Simulation summary

Q: What does harmonic transition-state theory on rev-vdW-DF2 give for the reaction TiCpCl3* + SiI3* → TiCpCl2* + SiClI3* on Si/Ti-terminated Ti5Si3(0001) (remark: this method missed its lab check on barriers; the program warned about an electronic state; the path may rise further; a much lower path may exist; only an estimate, as no saddle converged; further bonds break past the saddle)?
A: The log10 of the forward rate constant in s⁻¹ at 200 °C, per site at unit coverages is -7.4, the log10 of the forward rate constant in s⁻¹ at 300 °C, per site at unit coverages is -3.9 and the log10 of the forward rate constant in s⁻¹ at 400 °C, per site at unit coverages is -1.4.

Task: estimate the harmonic transition-state theory on r²SCAN+rVV10//rev-vdW-DF2 result for Al(C$_2$H$_5$)$_3$Cl* + ZrCl$_3$* → Al(C$_2$H$_5$)$_2$Cl* + Zr(C$_2$H$_5$)Cl$_3$* on the Al-terminated D023 ZrAl$_3$(110) surface (remark: the same calculation in rev-vdW-DF2 missed its lab check on barriers; the saddle is only one stage's, and another may be higher; DFT didn't follow the whole path).
Answer: log10 of the forward rate constant in s⁻¹ at 200 °C, per site at unit coverages 8.4, log10 of the forward rate constant in s⁻¹ at 300 °C, per site at unit coverages 9.0, log10 of the forward rate constant in s⁻¹ at 400 °C, per site at unit coverages 9.4 and log10(k$_{rev}$/s⁻¹) at 300 °C, per site at unit coverages -0.4

Q: What does harmonic transition-state theory on rev-vdW-DF2 give for Hf(HF)(NH)F* dissociation into Hf(NH)F* and HF* on the Hf/N-terminated HfN(100) surface (remark: this method missed its lab check on barriers; freeing the products takes more than this barrier; a reactant or product has no intact minimum)?
A: The log10 k$_{fwd}$ (s⁻¹) at 200 °C is 9.7, the log10 k$_{fwd}$ (s⁻¹) at 300 °C is 10.3 and the log10 k$_{fwd}$ (s⁻¹) at 400 °C is 10.6.

Q: What does harmonic transition-state theory on optB88-vdW//rev-vdW-DF2 give for the reaction MoF6* → MoF5* + F* on Si-terminated tetragonal MoSi2(112) precovered with 19.4 Mo per nm² (1.24 nm² cell) (remark: the same calculation in rev-vdW-DF2 missed its lab check on clean surfaces' barriers; an adsorbed state may be short-lived; may be too fast, as any rise to the separated fragments isn't counted; further bonds break past the saddle)?
A: The log10 k$_{fwd}$ (s⁻¹) at 200 °C is 12.5, the log10 k$_{fwd}$ (s⁻¹) at 300 °C is 12.6 and the log10 k$_{fwd}$ (s⁻¹) at 400 °C is 12.7.

Task: estimate the harmonic transition-state theory on rev-vdW-DF2 result for the reaction Mo(PhEt)2* + O* → Mo(PhEt)* + cyclo[C(CH2CH3)(O)CHCHCHCHCH]* on Mo(110) precovered with 9.1 O per nm² (1.75 nm² cell, PhEt: ethylbenzene) (remark: this method missed its lab check on clean surfaces' barriers; includes a transfer of charge that depends on the cell, and is probably overstated; the path may rise further; only an estimate, as no saddle converged; may be too fast, as any rise to the separated fragments isn't counted).
Answer: log10 of the forward rate constant in s⁻¹ at 200 °C, per site at unit coverages -4.0, log10 of the forward rate constant in s⁻¹ at 300 °C, per site at unit coverages -1.1 and log10 of the forward rate constant in s⁻¹ at 400 °C, per site at unit coverages 0.8

Q: What does harmonic transition-state theory on RPBE//rev-vdW-DF2 give for the dissociation of adsorbed SiClI$_2$ into adsorbed SiClI and I on Ni/Si-terminated NiSi(010) (b < a < c setting) (remark: the barrier may be too low, as DFT didn't follow the whole path)?
A: The log10 k$_{fwd}$ (s⁻¹) at 200 °C is 8.0, the log10 k$_{fwd}$ (s⁻¹) at 300 °C is 8.8, the log10 k$_{fwd}$ (s⁻¹) at 400 °C is 9.4 and the log10(k$_{rev}$/s⁻¹) at 300 °C, per site at unit coverages is 1.0.

Q: What does harmonic transition-state theory on RPBE//rev-vdW-DF2 give for the reaction Ru(CH2CHCHCH2)(PhEt)* → Ru(PhEt)* + CH2CHCHCH2* on Ru(10-15) precovered with 1.2 PhEt per nm² (1.69 nm² cell, PhEt: ethylbenzene) (remark: an adsorbate's ring lies on the surface, and has nearly left its metal; the barrier may be too high, as the path starts above the reactants' lowest state; the saddle has no imaginary mode on a rigid slab; may be too fast, as any rise to the separated fragments isn't counted)?
A: The log10 k$_{fwd}$ (s⁻¹) at 200 °C is 8.8, the log10 k$_{fwd}$ (s⁻¹) at 300 °C is 9.6 and the log10 k$_{fwd}$ (s⁻¹) at 400 °C is 10.2.

Q: What does harmonic transition-state theory on r²SCAN+rVV10//rev-vdW-DF2 give for the cleavage of CCCC(CF$_3$)O* into CCCC(CF$_2$)O* and F* on the Al/Cu-terminated (101) surface of θ-phase CuAl$_2$ (remark: the same calculation in rev-vdW-DF2 missed its lab check on barriers; the surface itself rearranges)?
A: The log10 k$_{fwd}$ (s⁻¹) at 200 °C is 7.9, the log10 k$_{fwd}$ (s⁻¹) at 300 °C is 8.7, the log10 k$_{fwd}$ (s⁻¹) at 400 °C is 9.4 and the log10(k$_{rev}$/s⁻¹) at 300 °C, per site at unit coverages is -1.7.

Task: estimate the harmonic transition-state theory on RPBE//rev-vdW-DF2 result for the reaction HF* → F* + H* on Ir(100).
Answer: log10 k$_{fwd}$ (s⁻¹) at 200 °C 4.7, log10 k$_{fwd}$ (s⁻¹) at 300 °C 5.7, log10 k$_{fwd}$ (s⁻¹) at 400 °C 6.4, log10(k$_{rev}$/s⁻¹) at 300 °C, per site at unit coverages 6.5 and log₁₀ of the surface reaction probability per collision from the gas phase at 300 °C -6.8

Q: What does harmonic transition-state theory on rev-vdW-DF2 give for the reaction AlF2I* → AlFI* + F* on Al-terminated NiAl(100) (remark: this method missed its lab check on barriers)?
A: The log10 k$_{fwd}$ (s⁻¹) at 200 °C is 7.8, the log10 k$_{fwd}$ (s⁻¹) at 300 °C is 8.8, the log10 k$_{fwd}$ (s⁻¹) at 400 °C is 9.4, the log10(k$_{rev}$/s⁻¹) at 300 °C, per site at unit coverages is 9.3 and the log₁₀ of the surface reaction probability per collision from the gas phase at 300 °C is 0.0.

Q: What does harmonic transition-state theory on optB88-vdW//rev-vdW-DF2 give for the reaction SiI2* → SiI* + I* on Si-terminated HfSi(210) (axes b < c < a) (remark: the same calculation in rev-vdW-DF2 missed its lab check on barriers)?
A: The log10 k$_{fwd}$ (s⁻¹) at 200 °C is 11.2, the log10 k$_{fwd}$ (s⁻¹) at 300 °C is 11.5, the log10 k$_{fwd}$ (s⁻¹) at 400 °C is 11.6, the log10(k$_{rev}$/s⁻¹) at 300 °C, per site at unit coverages is 10.7 and the log₁₀ of the surface reaction probability per collision from the gas phase at 300 °C is 0.0.

Q: What does harmonic transition-state theory on RPBE//rev-vdW-DF2 give for the reaction Ru(acac)2* → Ru(CH3C(O)CHC(CH2)O)(acac)* + H* on Al/Ru-terminated RuAl(110) (acac: acetylacetonate)?
A: The log10 k$_{fwd}$ (s⁻¹) at 200 °C is 12.5, the log10 k$_{fwd}$ (s⁻¹) at 300 °C is 12.5, the log10 k$_{fwd}$ (s⁻¹) at 400 °C is 12.6 and the log10(k$_{rev}$/s⁻¹) at 300 °C, per site at unit coverages is 13.1.

Task: estimate the harmonic transition-state theory on r²SCAN+rVV10//rev-vdW-DF2 result for C$_2$H$_2$_ad → 2 CH_ad on Co/Si-terminated CoSi$_2$(110) (remark: the same calculation in rev-vdW-DF2 missed its lab check on barriers).
Answer: log10 k$_{fwd}$ (s⁻¹) at 200 °C -7.3, log10 k$_{fwd}$ (s⁻¹) at 300 °C -3.7, log10 k$_{fwd}$ (s⁻¹) at 400 °C -1.2, log10(k$_{rev}$/s⁻¹) at 300 °C, per site at unit coverages -3.6 and log₁₀ of the surface reaction probability per collision from the gas phase at 300 °C 0.0

Q: What does harmonic transition-state theory on rev-vdW-DF2 give for RhCl3* → RhCl2* + Cl* on Si-terminated RhSi(011) (MnP type, b < a < c) with 8.2 I nm⁻² preadsorbed (slab area 1.58 × 10⁻¹⁴ cm² per cell) (remark: this method missed its lab check on clean surfaces' barriers; the layer rearranges into a higher form than its reference, and a lower one may exist; the saddle has no imaginary mode on a rigid slab; may be too fast, as any rise to the separated fragments isn't counted)?
A: The log10 k$_{fwd}$ (s⁻¹) at 200 °C is 5.8, the log10 k$_{fwd}$ (s⁻¹) at 300 °C is 7.1 and the log10 k$_{fwd}$ (s⁻¹) at 400 °C is 7.9.

Task: estimate the harmonic transition-state theory on r²SCAN+rVV10//rev-vdW-DF2 result for the reaction SiH2I2* → SiHI2* + H* on Co/Si-terminated CoSi(100) precovered with 3.4 CO per nm² (1.17 nm² cell) (remark: the same calculation in rev-vdW-DF2 missed its lab check on clean surfaces' barriers; an adsorbed state may be short-lived; the slab's lower magnetic state isn't used).
Answer: log10 k$_{fwd}$ (s⁻¹) at 200 °C 10.7, log10 k$_{fwd}$ (s⁻¹) at 300 °C 11.1 and log10 k$_{fwd}$ (s⁻¹) at 400 °C 11.5

Q: What does harmonic transition-state theory on optB88-vdW//rev-vdW-DF2 give for splitting of Pt(CH$_3$)$_2$(CO)$_2$* into co-products Pt(CH$_3$)(CO)$_2$* and CH$_3$* on the (111) face of platinum (remark: the same calculation in rev-vdW-DF2 missed its lab check on barriers)?
A: The log10 k$_{fwd}$ (s⁻¹) at 200 °C is 4.5, the log10 k$_{fwd}$ (s⁻¹) at 300 °C is 5.9, the log10 k$_{fwd}$ (s⁻¹) at 400 °C is 6.9 and the log₁₀ of the surface reaction probability per collision from the gas phase at 300 °C is 0.0.

Task: estimate the harmonic transition-state theory on rev-vdW-DF2 result for SiH$_3$N(CH$_3$)$_2$(ads) → SiH$_2$N(CH$_3$)$_2$(ads) + H(ads) on NiSi$_2$(111) (Si termination, Cl precoverage 8.7 nm⁻²) (A = 1.15 nm²) (remark: this method missed its lab check on clean surfaces' barriers; the surface itself rearranges; the layer rearranges into a higher form than its reference, and a lower one may exist; may be too fast, as any rise to the separated fragments isn't counted).
Answer: log10 k$_{fwd}$ (s⁻¹) at 200 °C -2.5, log10 k$_{fwd}$ (s⁻¹) at 300 °C -0.1, log10 k$_{fwd}$ (s⁻¹) at 400 °C 1.6 and log10(reaction probability per collision from the gas) at 300 °C, site blocking by the layer ignored -13.2

Task: estimate the harmonic transition-state theory on r²SCAN+rVV10//rev-vdW-DF2 result for RhCl(ad) + H(ad) → Rh(ad) + HCl(ad) on Rh(100) (remark: the same calculation in rev-vdW-DF2 missed its lab check on barriers; freeing the products takes more than this barrier; no saddle, and the path may rise further; a reactant or product has no intact minimum).
Answer: log10 of the forward rate constant in s⁻¹ at 200 °C, per site at unit coverages -3.1, log10 of the forward rate constant in s⁻¹ at 300 °C, per site at unit coverages 0.0 and log10 of the forward rate constant in s⁻¹ at 400 °C, per site at unit coverages 2.2

Q: What does harmonic transition-state theory on r²SCAN+rVV10//rev-vdW-DF2 give for the surface step AlH$_3$Cl* + Cu* → AlH$_2$Cl* + CuH* on the Al/Cu-terminated (001) surface of η2-CuAl, indexed with axes b < c < a (remark: the same calculation in rev-vdW-DF2 missed its lab check on barriers; no saddle was found on the path)?
A: The log10 of the forward rate constant in s⁻¹ at 200 °C, per site at unit coverages is 9.8, the log10 of the forward rate constant in s⁻¹ at 300 °C, per site at unit coverages is 10.4, the log10 of the forward rate constant in s⁻¹ at 400 °C, per site at unit coverages is 10.8 and the log10(k$_{rev}$/s⁻¹) at 300 °C, per site at unit coverages is 6.6.

Task: estimate the harmonic transition-state theory on r²SCAN+rVV10//rev-vdW-DF2 result for H transfer from adsorbed H$_2$O to adsorbed acac, giving Hacac* + OH*, on Cu(111) (Hacac: acetylacetone (enol), acac: acetylacetonate) (remark: the same calculation in rev-vdW-DF2 missed its lab check on barriers; a lower minimum lies just before the saddle).
Answer: log10 of the forward rate constant in s⁻¹ at 200 °C, per site at unit coverages 10.9, log10 of the forward rate constant in s⁻¹ at 300 °C, per site at unit coverages 10.9 and log10 of the forward rate constant in s⁻¹ at 400 °C, per site at unit coverages 10.9

Q: What does harmonic transition-state theory on r²SCAN+rVV10//rev-vdW-DF2 give for the reaction Ti(N(CH3)2)2Cl2* + Si* → Ti(N(CH3)2)2Cl* + SiCl* on Si-terminated C49-TiSi2(021) (axes a < c < b) (remark: the same calculation in rev-vdW-DF2 missed its lab check on barriers)?
A: The log10 of the forward rate constant in s⁻¹ at 200 °C, per site at unit coverages is 5.5, the log10 of the forward rate constant in s⁻¹ at 300 °C, per site at unit coverages is 6.6, the log10 of the forward rate constant in s⁻¹ at 400 °C, per site at unit coverages is 7.4 and the log10(k$_{rev}$/s⁻¹) at 300 °C, per site at unit coverages is 4.5.

Q: What does harmonic transition-state theory on RPBE//rev-vdW-DF2 give for CO$_2$* → CO* + O* on Si-terminated ZrSi$_2$(021) (c < a < b)?
A: The log10 k$_{fwd}$ (s⁻¹) at 200 °C is 9.5, the log10 k$_{fwd}$ (s⁻¹) at 300 °C is 10.1, the log10 k$_{fwd}$ (s⁻¹) at 400 °C is 10.6, the log10(k$_{rev}$/s⁻¹) at 300 °C, per site at unit coverages is -1.4 and the log₁₀ of the surface reaction probability per collision from the gas phase at 300 °C is -7.5.

Task: estimate the harmonic transition-state theory on r²SCAN+rVV10//rev-vdW-DF2 result for cleavage of hydrogen from surface-bound AlHF$_2$, with AlF$_2$ and H both staying adsorbed, on Ni$_2$Al$_3$(10-11) terminated by aluminum (remark: the same calculation in rev-vdW-DF2 missed its lab check on barriers).
Answer: log10 k$_{fwd}$ (s⁻¹) at 200 °C 7.3, log10 k$_{fwd}$ (s⁻¹) at 300 °C 8.3, log10 k$_{fwd}$ (s⁻¹) at 400 °C 9.1, log10(k$_{rev}$/s⁻¹) at 300 °C, per site at unit coverages 10.5 and log₁₀ of the surface reaction probability per collision from the gas phase at 300 °C 0.0

Task: estimate the harmonic transition-state theory on rev-vdW-DF2 result for the reaction Mo(CO)* → Mo* + CO* on Mo/N-terminated β-Mo2N(001) (remark: this method missed its lab check on barriers; an earlier saddle may be higher).
Answer: log10 k$_{fwd}$ (s⁻¹) at 200 °C 10.7, log10 k$_{fwd}$ (s⁻¹) at 300 °C 11.2, log10 k$_{fwd}$ (s⁻¹) at 400 °C 11.5 and log10(k$_{rev}$/s⁻¹) at 300 °C, per site at unit coverages 11.0

Task: estimate the harmonic transition-state theory on RPBE//rev-vdW-DF2 result for the reaction TiCp2* + H* → Ti(Cp)* + CpH* on Si-terminated TiSi(210) (axes b < c < a) (remark: the surface itself rearranges; the path may rise further; a lower minimum lies just before the saddle; only an estimate, as no saddle converged).
Answer: log10 of the forward rate constant in s⁻¹ at 200 °C, per site at unit coverages -2.1, log10 of the forward rate constant in s⁻¹ at 300 °C, per site at unit coverages 0.5 and log10 of the forward rate constant in s⁻¹ at 400 °C, per site at unit coverages 2.3